Computed values

crystal & symmetry & case & theory & remark & result \\
\hline
zircon-type hafnium silicate & - & W hopping between interstitial positions, path: the lowest for long-range travel along one line, charge +2 & DFT-HSE06 & the supercell may bias an open shell's anisotropy; not checked against measurements & lowest eigenvalue of the saddle-point elastic dipole tensor relative to the orientation-averaged ground state (positive for lattice expansion) -3.5 eV; second-largest eigenvalue of the migration dipole tensor P$_{sad}$ − ⟨P$_{gs}$⟩, ground state averaged over its orientations, positive sign for dilation 4.5 eV; largest eigenvalue of ΔP$_{ij}$ = P$_{ij}$(saddle) − ⟨P$_{ij}$(ground state)⟩ averaged over orientations (positive for lattice expansion) 11.5 eV \\
reaction Sc(cyclo[CCHCHCHCH])(Cp)* → Sc(Cp)* + cyclo[CCHCHCHCH]* on Al/Sc-terminated Al3Sc(111) & - & - & harmonic transition-state theory on optB88-vdW//rev-vdW-DF2 & the same calculation in rev-vdW-DF2 missed its lab check on barriers; DFT didn't follow the whole path & log₁₀ of the forward rate constant k$_{f}$ (s⁻¹) at 200 °C 1.7; log₁₀ of the forward rate constant k$_{f}$ (s⁻¹) at 300 °C 3.7; log₁₀ of the forward rate constant k$_{f}$ (s⁻¹) at 400 °C 5.0; log10 of the reverse rate constant in s⁻¹ at 300 °C, per site at unit coverages 7.6 \\
ruthenium & No. 194 & T2 (I3) stacking fault on (0001) & DFT-r2SCAN & rough & normal displacement across the fault (positive for expansion) 0.08 Å \\
zincblende indium phosphide & No. 216 & O in an interstitial position, in the lowest-energy configuration along its migration path & DFT-r2SCAN & this method missed its lab check & algebraically smallest eigenvalue of P$_{ij}$, the elastic dipole tensor, in the 0 charge state (positive if the crystal expands) 2.9 eV; P$_{2}$ (q = 0), elastic dipole tensor eigenvalue with P$_{1}$ ≤ P$_{2}$ ≤ P$_{3}$ (positive for expansion) 3.1 eV; P$_{1}$ in the 0 charge state (elastic dipole principal values ordered P$_{1}$ ≥ P$_{2}$ ≥ P$_{3}$, positive for dilatation of the crystal) 11.7 eV \\